Formula  Case  Theory  Remark  Result
S in place of one Ni atom in the top plane of the ferromagnetic Ni(100) surface  structural relaxation displaces sulfur from the site  BEEF-vdW on rescaled rev-vdW-DF2 geometries  the same calculation in rev-vdW-DF2 missed its lab check on pure metals  substitution energy (S taken from gaseous H2S minus H2, Ni returned to ferromagnetic solid Ni) -1.63 eV; segregation energy (from the like site 5.2 Å deep, negative if this site is favored) -2.18 eV
F in place of one Si atom 5.4 Å below the Si-terminated C49-TiSi2(021) surface  axes a < c < b  RPBE on rescaled rev-vdW-DF2 geometries  the same calculation in rev-vdW-DF2 missed its lab check on pure metals; the real surface would probably be partly covered by its own adatoms  substitution energy (F taken from gaseous HF minus ½ H2, Si returned to solid Si) 1.97 eV
In in place of one Ti atom 4.0 Å below the Al-terminated Al3Ti(110) surface  -  r2SCAN+rVV10 on rescaled rev-vdW-DF2 geometries  the same calculation in rev-vdW-DF2 missed its lab check on pure metals  substitution energy (In taken from gaseous InH3 minus 3/2 H2, Ti returned to solid Ti) 0.31 eV
tetragonal WSi<sub>2</sub>(112) slab with one atom of its terminating Si plane replaced by H  H sits at the side of the vacancy, whose formation is included  BEEF-vdW on rescaled rev-vdW-DF2 geometries  the same calculation in rev-vdW-DF2 missed its lab check on pure metals  substitution energy (H taken from gaseous ½ H2, Si returned to solid Si) 0.49 eV; segregation energy (from the like site 4.4 Å deep, negative if this site is favored) -1.96 eV
F in place of one Pt atom in the top plane of the Pt(111) surface  F relaxes off the site  RPBE on rescaled rev-vdW-DF2 geometries  the same calculation in rev-vdW-DF2 missed its lab check on pure metals  substitution energy (F taken from gaseous HF minus ½ H2, Pt returned to solid Pt) 1.59 eV; segregation energy (from the like site 4.6 Å deep, negative if this site is favored) -1.66 eV
O_W in W(100) (site depth 3.1 Å)  structural relaxation displaces oxygen from the site  r2SCAN+rVV10 on rescaled rev-vdW-DF2 geometries  the same calculation in rev-vdW-DF2 missed its lab check on pure metals  substitution energy (O taken from gaseous H2O minus H2, W returned to solid W) 3.22 eV; segregation energy (from the like site 4.6 Å deep, negative if this site is favored) -0.41 eV
substitutional Br on one Si site 6.1 Å below the Si-terminated CoSi<sub>2</sub>(111) surface  -  rev-vdW-DF2  this method missed its lab check on pure metals; the thin clean slab is slightly more stable with its upper planes slid  substitution energy (Br taken from gaseous HBr minus ½ H2, Si returned to solid Si) 3.05 eV
Al-terminated θ-CuAl<sub>2</sub>(001) slab with one W-for-Al substitution in its top atomic layer  -  BEEF-vdW on rescaled rev-vdW-DF2 geometries  the same calculation in rev-vdW-DF2 missed its lab check on pure metals  substitution energy (W taken from solid W, Al returned to solid Al) 1.68 eV; segregation energy (from the like site 4.7 Å deep, negative if this site is favored) 0.49 eV
tantalum in place of an titanium atom in amorphous Ti<sub>42</sub>Si<sub>8</sub>N<sub>50</sub>  averaged over sites  PBEsol on r2SCAN geometries  not checked against measurements; a learned potential made the glass  substitution energy (against bulk Ta and bulk Ti) 1.11 eV
NiSi(010) slab with one O atom substituted at the Si site 5.0 Å below its Ni/Si-terminated surface  axis convention b < a < c, O relaxes away from the substitutional site  RPBE on rescaled rev-vdW-DF2 geometries  the same calculation in rev-vdW-DF2 missed its lab check on pure metals  substitution energy (O taken from gaseous H2O minus H2, Si returned to solid Si) 3.31 eV
Au on Ti's site in amorphous Ti42C17N41  mean over sites  PBEsol on r2SCAN geometries  not checked against measurements; a learned potential made the glass  substitution energy (against bulk Au and bulk Ti) 5.36 eV
substitutional germanium impurity on a host site 0.7 Å below the stepped (321) face of molybdenum  -  RPBE on rescaled rev-vdW-DF2 geometries  the same calculation in rev-vdW-DF2 missed its lab check on pure metals  substitution energy (Ge taken from solid Ge, Mo returned to solid Mo) -1.33 eV; segregation energy (from the like site 4.0 Å deep, negative if this site is favored) -1.51 eV